NbMoIr2 intermetallic (space group P4/mmm, No. 123) by DFT-r2SCAN -> lightness (L*) 81, redness (a*) -1, yellowness (b*) -1, chroma (C*ab) 1
CuAgZn intermetallic (space group P4/nmm, No. 129) by DFT-r2SCAN -> lightness (L*) 96, redness (a*) -9, yellowness (b*) 28, chroma (C*ab) 29
NiAuSn intermetallic (space group F-43m, No. 216) by DFT-r2SCAN -> lightness (L*) 80, redness (a*) 1, yellowness (b*) -2, chroma (C*ab) 2
Ni2As3 (nickel arsenide) (space group R-3c, No. 167) by DFT-r2SCAN -> lightness (L*) 82, redness (a*) -1, yellowness (b*) 1, chroma (C*ab) 1